At the transition-state theory on optB88-vdW//r²SCAN+rVV10 (no better than guessing on published processes) level, the initial uptake of MoO2Cl2 after the inhibitor 3-hexyne (100 Pa; a full layer wherever it stays) on clean molybdenum (110) versus OH-terminated amorphous HfO$_{2}$ (6.7 OH/nm²) (precursor gas at 10 Pa) (remark: r2SCAN+rVV10 missed its lab check on sticking probabilities; first steps on ideal surfaces, not a film's selectivity; one patch of a glass that a learned potential made; this approach missed its lab check on selectivity; uptake on Mo(110) is rough) shows a log10 of the uptake rate on Mo(110) over that on HfO2 (250 °C) of -5.3, a log10 of the uptake rate on Mo(110) over that on HfO2 (400 °C) of -5.2 and a log10 of the uptake rate on Mo(110) over that on HfO2 (550 °C) of -5.2.